When the reaction H(surface) + HBr(g) → Br(surface) + H2(g) on Ge(100)-(2×1):H (one H on each dimer atom) with 4.7 H per nm² replaced by Br (1.28 nm² surface cell) is calculated with RPBE//r2SCAN+rVV10 (remark: r2SCAN+rVV10 missed its lab check on metals), the mean differential reaction energy over the range from zero to this coverage is -0.61 eV and the mean ΔE_rxn from 3.1 nm⁻² up to this coverage is -0.49 eV.

We ran PBEsol ΔSCF on r2SCAN+rVV10 geometries on a C atom (in C9H24HfN3; bonded to 3 H and C; one of 3 alike) of the adsorbed product of the step O-H* + Hf(NEtMe)4 → O-Hf(NEtMe)3* + HNEtMe on hydroxylated α-Al2O3(0001) surface with 5.1 terminal and 5.1 bridging OH groups per nm² (at a coverage of 0.73/nm²) (remark: not checked against measurements; the product may have lower forms) and found that its C 1s CLS (ref.: C bonded to 3 H and 1 C in gaseous Hf(NMeEt)4) is -0.46 eV.

We ran transition-state theory with Eckart tunneling on PW6B95-D3(BJ)//ωB97X-D3(BJ) on the formation of RuH(CH2CHCHCH2)(CH3O)(CO)2 from Ru(CH2CHCHCH2)(CO)2 and CH3OH by gas-phase oxidative addition (remark: the same calculation in ωB97M-V missed its lab check on rates; part of the path wasn't followed, so the barrier may be higher; may be far slower at low pressure) and found that its log₁₀[k_∞(100 °C)/(cm³ molec⁻¹ s⁻¹)] is -28.4, its log₁₀[k_∞(200 °C)/(cm³ molec⁻¹ s⁻¹)] is -25.6, its log₁₀[k_∞(300 °C)/(cm³ molec⁻¹ s⁻¹)] is -23.7 and its log₁₀[k_∞(400 °C)/(cm³ molec⁻¹ s⁻¹)] is -22.4.

We ran optB88-vdW//rev-vdW-DF2 on the reaction Al(CH3)2Cl* → Al(CH3)2* + Cl* on Al-terminated RuAl(100) precovered with 2.5 (EtCp) per nm² (surface cell area 1.61 nm²) (remark: the same calculation in rev-vdW-DF2 missed its lab check on clean surfaces' barriers; the saddle has no imaginary mode on a rigid slab; the layer rearranges into a higher form than its reference, and a lower one may exist; the search may have missed a lower arrangement of the layer) and found that its activation barrier relative to the adsorbed reactant is 0.28 eV.

We ran r2SCAN+rVV10 on polar orthorhombic (Pca21) Hf0.5Zr0.5O2 with Tb on 12.5% of the cation sites and compensating vacancies on 3.12% of the O sites (stress-free, one quasi-random Hf14Zr14Tb4O62 cell) and found that its mean bond length around O is 2.146 angstrom.

When a free-standing (001) film of 6 cation layers cut from polar orthorhombic (Pca21) HfO2 (polar axis c, 1×2 cell, with 2 × (OH⁻ added on the positive face and H⁺ added on the negative face), doped with 2 N for O and 1 O vacancy per 52 Å² cell, dopants in the outermost cation layer at the polarization's negative face) is calculated with r2SCAN+rVV10 (remark: not checked against measurements), the average bond-vector change from doping in cation layer 1, counting from the positively polarized face is 0.00 angstrom, the average bond-vector change from doping in cation layer 2, counting from the positively polarized face is 0.01 angstrom, the average bond-vector change from doping in cation layer 3, counting from the positively polarized face is 0.02 angstrom, the average bond-vector change from doping in cation layer 4, counting from the positively polarized face is 0.06 angstrom, the average bond-vector change from doping in cation layer 5, counting from the positively polarized face is 0.27 angstrom and the average bond-vector change from doping in cation layer 6, counting from the positively polarized face is 0.40 angstrom.

We ran PBEsol on r2SCAN geometries on one impact of a neutral 5 eV F atom on freestanding graphene (incident along the normal, aimed at a point 0.1 Å from the highest C atom, on a line that passes 0.10 Å from C at the top and 1.36 Å from C at the top, slab at 0 K, at the moment of the greatest force on the projectile) (remark: not checked against measurements; one trajectory, not a mean) and found that its potential energy relative to the slab at rest and the projectile at infinity is 2.51 eV.

When a Zn atom (bonded to 4 O; 3.84 Å from the defect) at interstitial H (charge -1; as a hydroxyl; nearest metals Zn at 2.4 Å, Zn at 2.5 Å, Zn at 2.5 Å, Zn at 2.8 Å and Zn at 3.1 Å) in amorphous GaZnO_x (Ga/Zn = 1/5) is calculated with r²SCAN (remark: not checked against measurements; a learned potential made the glass; it may ionize in a larger cell; metals trap two of the electrons, and in HSE06 such forms are almost never as stable as charge +1; without the cell's charged background, about 0.2 eV higher per unit of positive charge; with the core hole its sign may differ), the Zn 1s binding energy shift without final-state effects, relative to the Zn average in the defect-free film is 0.22 eV and the initial-state Zn 1s core-level binding energy shift relative to the same atom in the defect-free structure is 0.07 eV.

When La dissolved in orthorhombic nickel silicide NiSi (Pnma, #62) (chemical potentials bounded by the elemental phases or spontaneous vacancy formation, competing compounds not considered) is calculated with PBEsol on r2SCAN geometries (remark: the same calculation in r2SCAN missed its lab check; may not be converged with the cell's size; this route is in doubt), the activation energy for Si-vacancy-mediated diffusion at equilibrium under Ni-rich conditions, referenced to the most stable site is 0.48 eV and the Q (V_Si mechanism, equilibrium, Si-rich, from the most stable site) is 1.66 eV.

When a free-standing [001] NW (diameter 0.85 nm) of tetragonal tantalum silicide Ta2Si (I4/mcm, #140) (18-atom Ta12Si6 repeat unit) is calculated with r²SCAN (remark: not checked against measurements; magnetic here, unlike the bulk, perhaps spuriously), the energy per atom relative to the bulk crystal at 0 K is 1.537 eV atom⁻¹ and the excess energy normalized by the nominal surface area at 0 K is 3.27 J m-2.

When an O atom (bonded to 1 Ga and 2 Zn at 1.83 to 1.92 Å) in amorphous Ga-Zn oxide (Ga:Zn = 1:2) (defect-free, quenched sample 5) is calculated with LAK on r2SCAN geometries (remark: such values missed their lab check; a learned potential made the glass), the ¹⁷O QCC (C_Q) is 3.61 MHz.

When the formation of IrH(OH)Cl3 from IrCl3 and H2O by gas-phase oxidative addition is calculated with PBE0-D3(BJ)//ωB97X-D3(BJ) (remark: the same calculation in ωB97M-V missed its lab check on transition metals' reaction enthalpies; strong spin-orbit coupling is left out), the heat of reaction ΔH at 298 K is -12.9 kJ/mol.

When a copper interstitial defect (Cu_i) in cubic gallium aluminum phosphide GaAl3P4 (P-43m, #215) (ordered alloy) is calculated with r2SCAN with HSE06 band edges + a hydrogenic model with r2SCAN's band mass (remark: a lower state may be missing; less sure for a partly filled d or f shell), the (+/0) level relative to the valence band maximum is 2.16 eV and the (+/0) level's depth below the conduction band minimum is 0.15 eV.

We ran PBEsol on r2SCAN+rVV10 geometries on a (100) slab in vacuum with 7 cation layers cleaved from bulk rock-salt MgO (space group Fm-3m) (dopants in the second cation layer: 1 Sr for Mg in a bare 3×3 cell of 79 Å²) (remark: the same calculation in r2SCAN+rVV10 missed its lab check) and found that its Sr dopant segregation energy from the center of the film (negative favors segregation) is -0.112 eV per Sr.

When the zinc–indium complex (ZnGa–InGa) in β-Ga2O3 (charge 0, spin 1/2, on the Ga site with 4 O at a mean 1.84 Å and the Ga site with 6 O at a mean 2.00 Å, about Cs symmetry, nucleus: Ga with 4 O at 1.83 to 1.87 Å, 4.44 Å from the atom with the most spin, mean of 2 alike) is calculated with HSE06 (remark: the sign means little, as η is near 1), the ⁶⁹Ga quadrupolar coupling constant C_Q is -15.1 MHz and the EFG asymmetry (V_xx − V_yy)/V_zz is 0.93.

We ran PBEsol on HSE06 geometries on Y on Zr's site in HfZrO4 (Pc) (polar orthorhombic phase, Hf and Zr in alternate (001) planes, charge 0, spin 1/2, about C1 symmetry, nucleus: Hf with 7 O at 2.09 to 2.24 Å, 2.11 Å from the atom with the most spin) (remark: a lower, rearranged state exists; the isotropic part lacks core polarization) and found that its Hf-177 isotropic HFCC is -13.9 MHz and its ¹⁷⁷Hf anisotropic hyperfine parameter b (A∥ = a + 2b) is -0.37 MHz.

When the vacancy–germanium complex (VN–GeGa) in wurtzite GaN (P6_3mc, #186) (S = 1/2 center, net charge +1, symmetry ~C3v) is calculated with DD-PBE0 on HSE06 geometries, the total spin population on the Ga atoms is 0.32 electrons, the total spin population on the Ge atoms is 0.30 electrons and the total spin population on the N atoms is 0.38 electrons.

When an ordered monolayer of the alcohol C8H18O (R-OH → RO* + ½ H2, R = octyl) on adsorbate-free Pt(111) surface (coverage 3.75 molecules nm⁻², 1 per surface cell) is calculated with rev-vdW-DF2 (remark: this kind of calculation missed its lab check; such changes were mostly too negative), the change in work function after coating (Δφ) is -1.11 eV.

We ran rev-vdW-DF2//r2SCAN+rVV10 on the etch step F(g) → F (on its neighbour Si), with the surface's Si-Si (the named bond) parted (the first reaction of F• near the Si-Si dimer bond of (*Si)2(*SiCl)SiCl) on Si(100)-(2×1), with one Cl on each dimer atom (1.18 nm² cell) (remark: not checked against measurements) and found that its reaction energy relative to the separated reactants is -3.87 eV.

We ran HSE06 on a nitrogen interstitial defect (N_i) in cubic gallium aluminum arsenide Ga7AlAs8 (F-43m, #216) (ordered alloy) (remark: a lower state may be missing; this method missed its lab check) and found that its highest stable defect charge state is 0.00 e and its lowest value of q among the stable charge states is -1 e.

We ran PBEsol (partly with r2SCAN force constants) + T-matrix and Boltzmann transport on titanium incorporated on the carbon sublattice (TiC) in 3C-SiC (1×10²⁰ defects per cm³, +1 charge state, spin 1/2, Ti relaxed to an interstitial-like position next to its vacated site, excluding scattering by free carriers) (remark: the same calculation in r2SCAN missed its lab check on dopants that give free carriers; the defect's scattering is probably a little low; leaves out scattering by the defect's spin or reorientation; may not be converged in the phonon mesh; from a small supercell, whose images affect the defect strongly; sensitive to a small gap between the defect's levels) and found that its reduction in lattice thermal conductivity at 300 K is 64 % and its additional thermal resistivity at 300 K is 3.7 m K/kW.

When the band of the antisymmetric stretch of H bonded to Mo and Si (mixed with the symmetric stretch of H bonded to Mo and Si; 2 modes per cell) at the reacting site before the step SiH3* → SiH2* + H* (earlier: SiH4 dissociates at its bond to H) on bare molybdenum (110) substrate (cell area 1.1 nm²) is calculated with r2SCAN+rVV10, the relative contribution of the named vibration to the band is 60 %.

When Hf on In's site next to Zn on In's site in bixbyite In2O3 (Ia-3) (charge +1, spin 1/2, on the In site with 6 O at a mean 2.19 Å and the In site with 6 O at a mean 2.19 Å, about C1 symmetry, nucleus: O with 1 Zn at 2.08 Å and 3 In at 2.24 to 2.43 Å, with the most spin) is calculated with HSE06 (remark: a lower, rearranged state exists), the ¹⁷O HFC principal value A_ii (lowest in magnitude) is 33.6 MHz, the intermediate-magnitude principal value of the ¹⁷O hyperfine tensor is 34.5 MHz, the principal component of A(¹⁷O) with the largest absolute value is -209 MHz and the core contribution to the ¹⁷O Fermi contact term is 71.1 MHz.

We ran HSE06 on an indium-on-dysprosium substitution in C-type Dy₂O₃ (on the 8a site with 6 O neighbours at a mean 2.28 Å) and found that its d_min(In–O), q = 0 is 2.21 angstrom, its In off-site displacement, q = 0 is 0.00 angstrom, its d_min(In–O), q = -2 is 2.55 angstrom and its In off-site displacement, q = -2 is 0.46 angstrom.